First-principles data

rMS-RPBEl run on NbFeSe2 [P21/c] finished: near-Fermi-level density of states (DOS, window half-width ≈ 0.4 eV) = 0.428 states/eV per atom, spin polarization P close to the Fermi level = -12.66 %, largest single-site spin moment (m_max) = 2.336 μ_B
GGA-PBEsol run on TiTaMnIr(110) surface [#216], 4.3 Å film finished: vacuum work function = 4.5 eV